Calculated properties

## YCuP (#187), (11-20)-oriented surface, 7.8 Å film
HSE results
work function: 3.8 eV

## Ti2RuPt5 (#55), Ti_Ru[0], 32-atom cell, from the pure elements
PET-OMat-S (machine-learned potential) results
formation energy: -0.6 eV